Simulation summary

At the HSE06 level, Ag7Au2Cu (space group Pm) shows a formation energy of -0.02 eV per atom.
According to LDA, Hg_Cd (site 3 of 3) in ordered Cd₀.₆Zn₀.₄S₀.₆Te₀.₄ (space group Cm) (1 of 9 replaced) (remark: doubtful: it includes the strain energy of another functional's geometry) has a substitution energy of 0.67 eV.
At the HSE06 level, Sb substituting for Ti (site 2 of 3) in HfTi3O8 (space group Cm) (1 in 9) shows a calculated widest gap near the Fermi level of 3.859 eV, a calculated gap between filled and empty levels of 0.090 eV, a net spin moment of the cell of 1 μB and a largest spin moment on one atom of 0.186 μB.
According to HSE06+D3(BJ), an ultrathin sheet of AgP₂S₆V (space group P2/c) (layer number N = 1) (remark: not the ground state) has an electron affinity of 5.08 eV.
At the WC level, FeHfLiO₆Ti (space group R3) shows a magnetic moment of 0.50 μB per atom.
According to r2SCAN, the (0 1 0) surface plane of tantalum niobium molybdenum phosphide TaNbMoP₃ (space group Amm2) (9.8 Å thick film) (remark: doubtful: the cells may differ in a second way, such as a distortion that only some of them made, so their differences needn't come from the stated change) has a density of states within about 0.2 eV of the Fermi level of 0.539 states/eV per atom.
According to LDA, the Ti-Mo compound TiMo₃ (space group Fm3̄m) has a density of states within about 0.4 eV of the Fermi level of 0.802 states/eV per atom.
According to PBEsol, the Co-Ir-Pt-Al compound CoIrPt₄Al₈ (space group C2/m) has a formation energy of -0.93 eV per atom.
At the HSE06 level, the (0 0 1) surface plane of Ca-Mg-Al compound Ca₆Mg₅Al (space group Immm) (8.2 Å thick film) shows a density of states within about 0.2 eV of the Fermi level of 0.650 states/eV per atom.
At the PET-OMat-S (machine-learned potential) level, Co3Cu2Al8 (space group Cmmm) shows a bulk modulus of 113 GPa.
According to r2SCAN, the (0 1 0) surface plane of Au-Ag-Al compound AuAg₄Al (space group Cmmm) (12.5 Å thick film) has a mean distance to the nearest neighbour of 2.813 Å, a distance between the film's outermost nuclei of 10.47 Å and a shortest distance between two atoms of 2.803 Å.
According to r2SCAN, As substituting for Se in RbLiZnSe2 (space group I-4m2) (1 in 18) has a calculated gap between filled and empty levels of 0.775 eV.
At the HSE06 level, the sodium silver thallium sulfide NaAg₂Tl₃S₆ (space group C2/m) (remark: doubtful) shows a calculated band gap of 0.73 eV.
According to HSEsol, the (100) surface of InSnBi (space group I4mm) (9.0 Å film) has a work function of 4.10 eV.
At the LDA level, an ultrathin sheet of SSb₆Te₈ (space group Cm) (N = 2 layers) (remark: doubtful) shows an electron affinity of 4.89 eV.
According to PBEsol, the (1 0 0) surface plane of hafnium silicide Hf₂Si (space group I4/mcm) (13.0 Å thick film) has a surface energy of 2.82 J/m².